DFT results

substitutional F at the O site in low-density amorphous InGaZnO<sub>4</sub> (ρ = 4.75 g/cm³), on a threefold-coordinated O site with Ga (1.86, 1.89 Å) and In (2.23 Å) neighbors in the pristine host
functional: DD-PBE0
remark: a learned potential made the glass; not checked against measurements; one site in one model
transition level below conduction band (+1/-1): 0.18 eV